Simulation summary

| Compound | Symmetry | System | Method | Remark | Result | measured |
|---|---|---|---|---|---|---|
| CoPt2Pd5 | I4/mmm | opposite spins on successive (110) layers | r2SCAN | doubtful: the cells may be in different spin or electronic states, so their differences needn't come from the stated change | cell volume per atom 14.6 Å³ per atom | - |
| MnTe2 (manganese ditelluride) | Cmce | - | r2SCAN+rVV10 | - | electronic DOS in a window of about ±0.2 eV centered on the Fermi energy 0.428 states/eV per atom; degree of spin polarisation around EF 63.82 %; largest on-site spin moment 3.664 Bohr magnetons | MnTe2 (cubic, Pa-3): ordered moment = 5 μB (for Mn, 4.2 K) |
| FePt3Ni8 | P2/m | - | BEEF-vdW | - | electronic DOS in a window of about ±0.4 eV centered on the Fermi energy 1.239 states/eV per atom; degree of spin polarisation around EF -52.84 %; largest on-site spin moment 2.922 Bohr magnetons | - |
| SnZrBr6 | C2/m | - | HSE06+D3 | - | calculated energy band gap 2.64 eV | - |
| SnSSe | P63mc | +1% biaxial strain in the (0001) plane | rev-vdW-DF2 | without LO-TO splitting | maximum zone-center phonon frequency (no LO-TO splitting) 303 cm⁻¹ | - |
| Co3Cd2 | P4/mmm | - | PBEsol | - | net magnetic moment μ 0.79 Bohr magnetons per atom | - |
| ordered Mg0.5Zn0.5S0.25Te0.75 | R3m | - | PBEsol | - | bulk elastic modulus 45 GPa | - |
| Co3NiS6 | R-3 | - | PET-OMat-S (machine-learned potential) | - | cell volume per atom 14.9 Å³ per atom | - |
| SrAgAl | P-62m | cell parameters taken from SrAgIn | PBEsol | - | c33 55.81 GPa; c44 26.48 GPa; Hill-averaged Poisson ratio 0.388 | - |
| Ti5ZnSi2 | I4/mmm | - | r2SCAN | - | formation enthalpy -0.33 eV per atom | - |
| PdPtNiGa | P4/nmm | - | HISS | - | calculated energy band gap 0.00 eV | - |
| FeIr4In3 | P4/mmm | -2.4% biaxial strain parallel to (001) | MACE-MPA-0 (machine-learned potential) | - | cell volume per atom 16.2 Å³ per atom | - |
| pyrite-type SiN2 | - | -1.2% biaxial strain parallel to (001) | DD-PBE0 | - | calculated smallest direct gap 7.564 eV | - |
| CaTiPb2O6 | F-43m | on the lattice of CaZrPb2O6 | r2SCAN | - | E_onset (α = 10 μm⁻¹) 2.855 eV; reflectance R at λ = 589 nm 22.25 %; refractive index n (λ = 589 nm) 2.786; extinction coefficient k at 589 nm 0.002; refractive index n (λ = 193 nm) 1.946; extinction coefficient k at 193 nm 1.605 | - |
| SrMnPb | P4/nmm | - | PBEsol | not the ground state | calculated density 6.954 g cm⁻³; average nearest-neighbor distance ⟨dNN⟩ 3.010 Å; lattice parameter a 4.693 Å; lattice parameter c 7.583 Å; average nearest-neighbor distance at the 4-coordinate Pb site 2.822 Å | - |
| Cd2Sn2Se3Te | P4mm | - | LDA | - | electronic DOS in a window of about ±0.2 eV centered on the Fermi energy 0.167 states/eV per atom | - |
| BaSiF6 (barium hexafluorosilicate) | Fm-3m | - | PET-MAD-S 1.6 (machine-learned potential) | without LO-TO splitting | maximum zone-center phonon frequency (no LO-TO splitting) 706 cm⁻¹ | - |
| ordered BiSbSe1.5Te1.5 | P2/m | - | HSE06+D3(BJ) | doubtful: the gap is so narrow that the bands may be inverted | conduction-band effective mass 0.13 m0 | - |
| NiPtSi4 | P21212 | - | MACE-MPA-0 (machine-learned potential) | without LO-TO splitting | maximum zone-center phonon frequency (no LO-TO splitting) 387 cm⁻¹ | - |
| WSe2 (tungsten diselenide) | P21/m | - | HSE06+D3(BJ) | doubtful: it includes the strain energy of another functional's geometry | formation enthalpy -0.47 eV per atom | WSe2 (P63/mmc): formation enthalpy = -190.2 kJ/mol (298.15 K, third-law evaluation of vapour pressures at 1173-1423 K, uncertainty 10 kJ/mol, Knudsen effusion) |
| ordered MgSe0.125Te0.875 | Fmm2 | -1.5% biaxial strain parallel to (100) | PET-OMat-S (machine-learned potential) | - | energy relative to the unstrained structure 2.640 meV per atom; avg. in-plane stress (+ = tension) -0.845 GPa | - |
| AlGaPbBr6 | R3 | - | HSE06+D3(BJ) | - | calculated energy band gap 3.60 eV | - |
| elpasolite Cs2KVF6 | - | - | LDA (VWN) | - | net magnetic moment μ 0.20 Bohr magnetons per atom | - |
| HfIr | P4/mmm | - | HSE12s | - | electronic DOS in a window of about ±0.2 eV centered on the Fermi energy 0.505 states/eV per atom; average electron speed at the Fermi level 7.094 10⁵ m/s | - |
| Sr2Cu3O5 | Cmmm | +1.6% uniaxial strain along [100] | BEEF-vdW | - | electronic DOS in a window of about ±0.2 eV centered on the Fermi energy 0.326 states/eV per atom | - |
| SnMgSSe | - | sheet, +2.25% biaxial strain in its plane | PET-OMat-S (machine-learned potential) | without LO-TO splitting | maximum zone-center phonon frequency (no LO-TO splitting) 382 cm⁻¹ | - |
| YTiPd6 | Pmm2 | - | SevenNet-l3i5 (machine-learned potential) | - | lowest q = 0 optical phonon frequency ν_opt (minus sign if imaginary) 59.54 cm⁻¹ | - |
| MoPt2Al4 | R-3m | on the lattice of CrPt2Al4 | PBEsol | - | electronic DOS in a window of about ±0.4 eV centered on the Fermi energy 0.645 states/eV per atom; modulus of rigidity (Hill average) 78.58 GPa; VRH-averaged elastic modulus E 206.8 GPa; c11 303.4 GPa; c12 134.0 GPa; c13 128.8 GPa | - |
| Mn2InTaO6 | R3 | - | r2SCAN | - | formation enthalpy -2.33 eV per atom | - |
| MnGe3SSe3 | Cm | - | BLYP | not the ground state | largest on-site spin moment 4.363 Bohr magnetons | - |
| Ta3Sn | Pm-3n | - | r2SCAN | - | formation enthalpy -0.08 eV per atom | - |
| SrPbF6 (strontium hexafluoroplumbate) | R-3 | - | WC | doubtful: it includes the strain energy of another functional's geometry | formation enthalpy -2.70 eV per atom | - |